First-principles data

Crystal	Symmetry	Case	Functional	Remark	Result
PtFr$_{2}$I$_{6}$	-	(111)-oriented film, thickness ≈ 13 Å, indices referred to the ordered cell, Cs substituted for the outermost Fr	DFT-r2SCAN	-	E$_{vac}$ − E$_{VBM}$ 5.65 eV
monoclinic CoZrSi	P2$_{1}$/m, monoclinic	(0 1 0) slab, film thickness 3.8 Å	DFT (LDA)	-	density of electronic states g(E) within roughly 0.2 eV on either side of the Fermi level 0.755 states/eV per atom
orthorhombic ordered HgS$_{0.25}$Se$_{0.75}$	Pmm2, orthorhombic	-	DFT-HSE06	-	calculated electronic gap between occupied and empty levels 0.000 eV
orthorhombic SnWV$_{4}$	Cmmm, orthorhombic	-	DFT-r2SCAN	-	ρ$_{calc}$ 9.342 g/cm^3; mean nearest-neighbor separation 2.585 Å; a-axis length 4.406 Å; cell parameter along the b axis 12.48 Å; c-axis lattice parameter 3.273 Å; mean interatomic distance between vanadium and its 8 nearest neighbouring atoms 2.685 Å
orthorhombic LiCN (lithium cyanide)	Pnma, orthorhombic	(1 1 0) slab, film thickness 10.1 Å	HSE12	-	E$_{vac}$ − E$_{VBM}$ 8.80 eV
monoclinic Ga$_{4}$BaO$_{7}$	C2/c, monoclinic	N on the O site ($\mathrm{N_{O}}$) (site 3 of 4), site fraction 1/14	PBEsol+D3	doubtful: it includes the strain energy of another functional's geometry	substitution energy E$_{sub}$ 4.53 eV
tetragonal La$_{4}$Ba$_{2}$Sb$_{3}$O$_{2}$	I4/mmm, tetragonal	(1 0 1) slab, film thickness 4.8 Å	WC	-	work function φ 1.17 eV
rhombohedral HgAlBSnO$_{6}$	R3, rhombohedral	-	SCAN+rVV10	doubtful: the cell and its end members may not have kept one structure	E$_{mix}$ (ref. HgB$_{2}$SnO$_{6}$ and HgAl$_{2}$SnO$_{6}$, both R$\bar{3}$) 145.5 meV/atom